Computed values

Within HSEsol, monoclinic MgZn$_{3}$Sn$_{2}$O$_{8}$ (C2/m) is found to have a calculated largest gap near E$_{F}$ of 2.978 eV and a calculated HOMO-LUMO gap of 2.978 eV.